According to HSE06-D3(BJ) on r2SCAN+rVV10 geometries, 2L AlTe with GaSe-type layers in antiparallel orientation and AbbA CbbC registry (stacking listed bottom to top, anions in uppercase) (remark: not checked against measurements; sensitive to the layer spacing, which this method didn't relax) has an energy difference from the AbbA BaaB stacking of -2.18 meV per unit cell.
According to LDA, a bilayer of GaSe-type In2SeTe (Se-In-In-Te from the bottom) on GaSe-type In2SeTe (Te-In-In-Se from the bottom) midway between AbbA BaaB and AbbA CbbC stacking (stacking listed bottom to top, anions in uppercase) (remark: not checked against measurements) has an energy difference from the AbbA BaaB stacking of 18.83 meV per unit cell and a van der Waals gap (distance between facing atomic planes) of 2.957 Å.
According to HSE06-D3(BJ) on r2SCAN+rVV10 geometries, a bilayer of GaSe-type GaInTe2 (Te-Ga-In-Te from the bottom) on GaSe-type GaInTe2 (Te-In-Ga-Te from the bottom) midway between AbbA BaaB and AbbA CbbC stacking (stacking listed bottom to top, anions in uppercase) (remark: not checked against measurements; sensitive to the layer spacing, which this method didn't relax) has an energy difference from the AbbA BaaB stacking of 27.59 meV per unit cell.